Compound & Space group & System & measured & Method & Result \\
\hline
NiFe$_{3}$B$_{4}$ & Imm2, no. 44 & - & - & PBEsol & unit cell dimension a 2.912 Å; b 2.912 Å; c-axis lattice parameter 14.66 Å; ρ 7.198 g/cm³; average distance from each atom to its closest neighbor 1.947 Å; mean Ni–neighbor distance (7 nearest neighbors) 2.125 Å \\
baddeleyite (ZrO$_{2}$) & - & (010) slab, slab thickness = 7.9 Å & ZrO2 (monoclinic, P21/c): mean surface energy 3.4 J/m² (surface enthalpy, anhydrous surface, averaged over facets, calorimetry on nanoparticles) & PBE & surface formation energy 2.18 J/m^2 \\
NbTiSi$_{4}$(110) surface & F222, no. 22 & slab thickness = 6.3 Å & - & PBE & work function φ 4.16 eV \\
CdHgSTe & P3m1 & (11-20) surface, 4.4 Å film & - & PBEsol & surface formation energy 0.17 J/m^2 \\